gas-phase reaction SiH2(NEt2)2 → SiH(NEt2) + HNEt2 / CCSD(T)//PBE0-D3(BJ) (remark: not checked against measurements) / molar enthalpy of reaction, Δ_rH_m, at 298 K: 203.2 kJ/mol